Formula & Space group & Theory & Formation energy from the elements [eV per atom] \\
\hline
Zn$_3$BaSb$_3$ & R-3, no. 148 & r2SCAN+rVV10 & -0.4 \\
Pt$_6$RhMg$_5$ & Immm, no. 71 & DFT (r2SCAN) & -0.7 \\
RhTl$_3$Cl$_7$ & Cm, no. 8 & r2SCAN+rVV10 & -1.0 \\
Zr2PdGa2 & P4/mbm & DFT (r2SCAN) & -0.8 \\